When Ce-substituted Hf0.5Zr0.5O2 with the tetragonal P42/nmc structure and an Ce cation fraction of 18.8% (stress-free, one quasi-random Hf13Zr13Ce6O64 cell) is calculated with DFT-HSE06 (remark: not checked against measurements; the tetragonal cell is distorted, and is tetragonal only on average), the min(a_pc, b_pc, c_pc) is 5.152 Å, the second-longest pseudocubic lattice parameter is 5.152 Å and the longest edge of the pseudocubic cell is 5.239 Å.
When an O atom (bonded to 1 In, 2 Ga and 1 Zn; to 1 In, 1 Ga and 1 Zn without the defect; 1.74 Å from the defect) at an O vacancy holding one H (charge +1; as H on metal; the missing O was bonded to 1 In, 1 Ga and 2 Zn; nearest metals In at 1.9 Å, Zn at 2.0 Å, Zn at 2.1 Å, Ga at 2.2 Å and Ga at 3.6 Å) in amorphous In-Ga-Zn oxide (In:Ga:Zn = 2:1:1) is calculated with HSE06 on r2SCAN geometries (remark: such values missed their lab check; a learned potential made the glass), the C_Q(¹⁷O) is -1.92 MHz.
When an O atom (bonded to 2 In and 2 Ga at 1.84 to 2.33 Å) in amorphous InGaZnO4 (defect-free, quenched sample 6) is calculated with DFT-r2SCAN (remark: such values missed their lab check; a learned potential made the glass), the C_Q(¹⁷O) is -3.47 MHz and the asymmetry parameter η of the electric field gradient tensor is 0.81.
When a single Mo adatom on Ta(110) with 0.25 ML Au substituted into the top layer is calculated with DFT-PBEsol (remark: the same calculation in r2SCAN+rVV10 missed its lab check on metal adatoms; the added element's arrangement is assumed), the adatom binding energy relative to the free atom (negative = bound) is -5.548 eV.
We ran DFT-r2SCAN on N incorporated on the O sublattice next to Al incorporated on the Zn sublattice in B4 zinc oxide (charge 0, Cs symmetry, local vibrational mode: the 4th highest of 9) and found that its fractional contribution to the mode's kinetic energy from the largest contributor of 3 oxygen atoms 1.81 Å from the defect's aluminum is 0.30, its KE(O)/KE(mode) for O at 1.81 Å from defect Al (2nd highest ratio of 3 such atoms) is 0.28, its KE(O)/KE(mode) for O at 1.81 Å from defect Al (3rd highest ratio of 3 such atoms) is 0.21, its fractional contribution of the defect's aluminum atom to the kinetic energy of the mode is 0.10 and its fractional contribution of the defect's nitrogen atom to the kinetic energy of the mode is 0.04.
When the reaction O-H* + GeCl4 → O-GeCl3* + HCl on amorphous Al2O3 with 7.2 OH per nm² (1.11 nm² cell, gas at 10 Pa) is calculated with transition-state theory on r2SCAN+rVV10 (remark: this method missed its lab check on sticking probabilities; includes a surface proton's move; one patch of a glass that a learned potential made; the slab has a lower form), the Arrhenius activation energy of the reaction from the adsorbed state at 250 °C is 0.20 eV, the log10 of the first-order pre-exponential factor for reaction of the adsorbed species in s⁻¹ at 250 °C is 12.5 and the log10 of the rate constant from the adsorbed state in s⁻¹ at 250 °C is 10.6.
We ran PBE0-D3(BJ)//ωB97X-D3(BJ) on the ionizing collision of an electron with a free GeOBr molecule producing GeO + Br⁺ + 2e (remark: not checked against measurements) and found that its E_th (thermochemical, 0 K) is 12.87 eV.
We ran r2SCAN + transition-state theory with r2SCAN vibrations on the Si vacancy on Si-terminated CuAl2-type Ta2Si(211) (top atoms shifted to the lowest form found in the cut's own cell) (remark: this method missed its lab check on pure metals' adatoms; this form of the face wouldn't be stable in equilibrium) and found that its log10 of the [-111]-direction defect diffusion coefficient in cm²/s at 300 °C is -14.0, its log10(δD_s / cm³ s⁻¹) at 100 °C along [-111], stoichiometric crystal is -33.6, its log10(δD_s / cm³ s⁻¹) at 300 °C along [-111], stoichiometric crystal is -25.3 and its log10(δD_s / cm³ s⁻¹) at 400 °C along [-111], stoichiometric crystal is -23.0.
We ran B2GP-PLYP-D3(BJ)//ωB97X-D3(BJ) on the reaction Be(OH)2(g) → Be(OH)(g) + OH(g) (remark: not checked against measurements) and found that its energy required to break the bond at T = 0 K is 5.84 eV.
We ran DFT-r2SCAN on P42/nmc tetragonal HfO2, Cr on 6.25% of cation sites, compensating O vacancies on 1.56% of O sites (stress-free, one quasi-random Hf30Cr2O63 cell) (remark: not checked against measurements; the tetragonal cell is distorted, and is tetragonal only on average) and found that its min(a_pc, b_pc, c_pc) is 5.061 Å, its second-longest pseudocubic lattice parameter is 5.078 Å and its longest edge of the pseudocubic cell is 5.233 Å.
When one W atom on a free-standing h-BN sheet, one layer thick, with a 21.8° grain boundary built from 5-7 dislocation cores with N-N bonds is calculated with r2SCAN+rVV10 (remark: this method missed its lab check; the highest hop lies on one face, not in the crossing), the E_TS − E_free atom for penetration through the sheet is 0.37 eV, the transition-state energy for passing through the sheet, relative to bulk W is 8.73 eV and the saddle-point energy for permeation through the sheet, relative to an adatom on the pristine sheet is 0.71 eV.
We ran LAK on r2SCAN geometries on an O atom (bonded to 1 In, 1 Ga and 1 Zn; to 1 In, 2 Ga and 1 Zn without the defect; 2.93 Å from the defect) at an O vacancy (charge +2; the missing O was bonded to 3 In and 1 Ga; nearest metals In at 2.0 Å, In at 2.4 Å, In at 2.7 Å, Ga at 2.9 Å and In at 3.2 Å) in amorphous In-Ga-Zn oxide (In:Ga:Zn = 4:2:3) (remark: such values missed their lab check; a learned potential made the glass) and found that its C_Q(¹⁷O) is 6.37 MHz.